First-principles data

- reaction Ni(EtCp)2(g) + 3 AlH3(N(CH3)3)(g) → NiAl3(s) + 2 cyclo[C(CHCH3)CHCHCHCH](g) + 3 N(CH3)3(g) + 11/2 H2(g): ωB97M-V with measured sublimation enthalpies and rev-vdW-DF2's formation energy of the solid (remark: this method missed its lab check) enthalpy of reaction at 298 K 0.43 eV
- balanced reaction IrF6(g) + 3 HCOOH(g) ⟶ Ir(s) + 6 HF(g) + 3 CO2(g): ωB97M(2) with measured sublimation enthalpies (remark: the same calculation in ωB97M-V missed its lab check) enthalpy of reaction at 298 K -7.50 eV
- reaction 7 AlH3(N(CH3)3)(g) + TiBr4(g) → Al3Ti(s) + 4 AlH2Br(g) + 7 N(CH3)3(g) + 13/2 H2(g): ωB97M-V with measured sublimation enthalpies and rev-vdW-DF2's formation energy of the solid (remark: this method missed its lab check) enthalpy of reaction at 298 K 2.02 eV
- the reaction 1/2 [RhCl(PF3)2]2(g) + 2 AlI3(g) → RhAl(s) + AlClI2(g) + 2 PF3(g) + 2 I2(g): ωB97M-V with measured sublimation enthalpies and rev-vdW-DF2's formation energy of the solid (remark: this method missed its lab check) enthalpy of reaction at 298 K 1.50 eV